Calculated properties

* Ga2NP (#115): GGA-PBEsol VRH shear modulus G 66.61 GPa, aggregate Young's modulus Y (VRH) 168.2 GPa, stiffness matrix element C11 220.3 GPa, stiffness matrix element C12 49.35 GPa, stiffness matrix element C13 87.70 GPa, stiffness matrix element C33 174.1 GPa
* LiCa2ReO6 (Fm-3m): r²SCAN VRH shear modulus G 62.59 GPa, aggregate Young's modulus Y (VRH) 158.8 GPa, stiffness matrix element C11 183.9 GPa, stiffness matrix element C12 79.64 GPa, stiffness matrix element C44 70.71 GPa